With DFT-PBE, we obtain for CaCuOSe (Pmmm, #47) a formation energy of -1.01 eV per atom.
Calculations on InAsF<sub>4</sub> (Cmmm, #65) with DFT-PBEsol yield a formation energy of -1.77 eV per atom.
Calculations on W<sub>2</sub>VS<sub>4</sub>Se<sub>2</sub> (Cm, #8) with PET-OMat-S (machine-learned potential) (remark: doubtful: it includes the strain energy of another functional's geometry) yield a formation energy of -0.74 eV per atom.
With DFT-PBE, we obtain for WCrSe<sub>4</sub> (P-6m2, #187) (remark: doubtful: it includes the strain energy of another functional's geometry) a formation energy of -0.48 eV per atom.
Calculations on WSeTe (P-6m2, #187) with DFT-PBE (remark: doubtful: it includes the strain energy of another functional's geometry) yield a formation energy of -0.20 eV per atom.
With DFT (LDA), we obtain for B4N3P (Imm2) a formation energy of -0.66 eV per atom.
With DFT-r2SCAN, we obtain for IrCuAl (P3m1, #156) (remark: doubtful: it includes the strain energy of another functional's geometry) a formation energy of -0.25 eV per atom.
With DFT-PBE, we obtain for Sr<sub>2</sub>ZrPbO<sub>6</sub> (P4/mmm, #123) a formation energy of -2.41 eV per atom.
Calculations on Pb<sub>2</sub>ZrTiO<sub>6</sub> (Imm2, #44) with DFT-PBE (remark: doubtful: it includes the strain energy of another functional's geometry) yield a formation energy of -2.38 eV per atom.
Calculations on PbZrO<sub>2</sub>I<sub>2</sub> (P4mm, #99) with PBE+D3(BJ) yield a formation energy of -1.92 eV per atom.
With DFT-PBE, we obtain for In<sub>3</sub>Ga<sub>2</sub>Al<sub>3</sub>N<sub>8</sub> (P3m1, #156) a formation energy of -0.50 eV per atom.
With MACE-MPA-0 (machine-learned potential), we obtain for BaPbRu<sub>2</sub>O<sub>6</sub> (P4/mmm, #123) a formation energy of -1.46 eV per atom.
Calculations on ScGe2SbSe5 (P3m1) with DFT (LDA) (remark: doubtful: it includes the strain energy of another functional's geometry) yield a formation energy of -0.59 eV per atom.
Calculations on HfTi3O8 (P-4m2) with DFT-PBEsol (remark: doubtful: it includes the strain energy of another functional's geometry) yield a formation energy of -3.14 eV per atom.
Calculations on Zr<sub>12</sub>MnCoTe<sub>4</sub> (P-62m, #189) with DFT-PBE (remark: doubtful: it includes the strain energy of another functional's geometry) yield a formation energy of -0.53 eV per atom.
With SevenNet-l3i5 (machine-learned potential), we obtain for BaSc2Si2O8 (P-3) a formation energy of -3.12 eV per atom.
Calculations on LaLuO<sub>3</sub> (P3m1, #156) with DFT-PBE yield a formation energy of -3.48 eV per atom.
With PW91, we obtain for GeBiTe<sub>2</sub> (C2/m, #12) (remark: doubtful: it includes the strain energy of another functional's geometry) a formation energy of -0.01 eV per atom.
With DFT (LDA), we obtain for InGa2P3 (P3m1) a formation energy of -0.30 eV per atom.
Calculations on ordered Ga<sub>0.5</sub>Al<sub>0.5</sub>P (Pmn2<sub>1</sub>, #31) with DFT-PBE yield a formation energy of -0.53 eV per atom.
With SCAN, we obtain for Sn<sub>2</sub>GeSiSe<sub>8</sub> (Cmm2, #35) (remark: doubtful: it includes the strain energy of another functional's geometry) a formation energy of -0.05 eV per atom.
With DFT-PBE, we obtain for ErLa2Mn6Si6 (I4/mmm) a formation energy of -0.56 eV per atom.
Calculations on LiBiHf<sub>2</sub>O<sub>6</sub> (I-42m, #121) with DFT-PBEsol yield a formation energy of -2.71 eV per atom.
With SevenNet-l3i5 (machine-learned potential), we obtain for SnPbSi<sub>6</sub> (P-42m, #111) a formation energy of 0.26 eV per atom.